Calculated properties

Formula	System	Theory	Force pulling the Al back (at 91.17 fs) [eV/Å]
AlN(10-10), with one F on each top Al and one H on each top N	recoil ejection of Al from the surface, kick along the outward normal to the Al atom, which has 4 Al-N bonds to the surface and lies 2.45 Å below the highest atom, 0.93 nm² cell at 0 K, one trajectory after a recoil of 23.61 eV	r2SCAN molecular dynamics	0.36